compound  system  functional  remark  reaction energy (electronic) [eV]  reaction free energy ΔG(T = 200 °C, p$_{i}$ = 1 bar for each gas) [eV]  reaction free energy ΔG(T = 300 °C, p$_{i}$ = 1 bar for each gas) [eV]  reaction free energy ΔG(T = 400 °C, p$_{i}$ = 1 bar for each gas) [eV]
reaction RuH2(PF3)4(g) + 4 N2O(g) → Ru(s) + 4 POF3(g) + H2(g) + 4 N2(g)  -  r²SCAN+rVV10//rev-vdW-DF2  this method missed its lab check, putting depositions too far uphill  -10.98  -13.80  -14.33  -14.86
the reaction NiCp2(g) + 1/2 Si2H6(g) → NiSi(s) + 2 CpH(g) + 1/2 H2(g)  -  r²SCAN+rVV10//rev-vdW-DF2  this method missed its lab check, putting depositions too far uphill  -1.75  -2.22  -2.34  -2.45
reaction Co(tmeda)Cl2(g) + 3 SiH4(g) → CoSi2(s) + tmeda(g) + SiCl2(g) + 6 H2(g)  tmeda: tetramethylethylenediamine  rev-vdW-DF2  this method missed its lab check, putting depositions too far uphill  -1.40  -3.87  -4.31  -4.78
reaction 4 Zn(C2H5)2(g) + 2 MoOCl3(g) → Mo(s) + MoO2Cl2(g) + 4 Zn(C2H5)Cl(g) + 4 C2H4(g) + 2 H2(g)  -  RPBE//rev-vdW-DF2  this method missed its lab check, putting depositions too far uphill  -0.26  -3.74  -4.35  -4.95
reaction 3 Rh(CH2CHCH2)3(g) + 4 SiH4(g) → Rh3Si4(s) + 9 CH3CHCH2(g) + 7/2 H2(g)  -  rev-vdW-DF2  this method missed its lab check, putting depositions too far uphill  -11.47  -15.45  -16.36  -17.26
reaction Co(CO)3(NO)(g) + Al(CH3)3(g) → CoAl(s) + HCN(g) + 4 CO(g) + 5/2 H2(g) + CH3(g)  -  rev-vdW-DF2  this method missed its lab check, putting depositions too far uphill  4.85  0.21  -0.61  -1.42
reaction Ir(cod)Cp(g) + 1/4 CH3OH(g) → Ir(s) + cod(g) + CpH(g) + 1/4 CO(g)  cod: 1,5-cyclooctadiene  RPBE//rev-vdW-DF2  this method missed its lab check, putting depositions too far uphill  -0.03  -1.01  -1.20  -1.39
reaction Rh(CH2CHCH2)(CO)2(g) + 3 (CH3)2NNH2(g) → Rh(s) + 3 CH3NCH2(g) + 3 HCN(g) + 2 CO(g) + 11/2 H2(g)  -  r²SCAN+rVV10//rev-vdW-DF2  this method missed its lab check, putting depositions too far uphill  7.50  -0.49  -1.81  -3.15
reaction Al(CH3CH(CH2)CH3)3(g) + Ni(EtCp)2(g) → NiAl(s) + 2 cyclo[C(CHCH3)CHCHCHCH](g) + 3 CH3C(CH2)CH3(g) + 5/2 H2(g)  -  RPBE//rev-vdW-DF2  this method missed its lab check, putting depositions too far uphill  1.16  -3.40  -4.20  -5.01
overall reaction Ni(CH$_{2}$CHCH$_{2}$)$_{2}$(g) + 2 SiH$_{3}$N(CH$_{3}$)$_{2}$(g) = NiSi$_{2}$(s) + 2 CH$_{3}$NCH$_{2}$(g) + 3 C$_{2}$H$_{2}$(g) + 6 H$_{2}$(g)  -  RPBE//rev-vdW-DF2  this method missed its lab check, putting depositions too far uphill  7.27  1.20  0.15  -0.91
reaction Ta(CH3)3Cl2(g) + 6 SiH3Cl(g) → TaSi2(s) + 3 SiH2Cl2(g) + SiCl2(g) + 9/2 H2(g) + 3 CH4(g)  -  optB88-vdW//rev-vdW-DF2  this method missed its lab check, putting depositions too far uphill  -2.46  -4.55  -4.99  -5.42
reaction 2 Ru(dmbd)(CO)3(g) + 3 SiH3CH3(g) → Ru2Si3(s) + 15/2 C2H2(g) + 6 CO(g) + 23/2 H2(g)  dmbd: 2,3-dimethylbutadiene  rev-vdW-DF2  this method missed its lab check, putting depositions too far uphill  23.55  8.14  5.45  2.74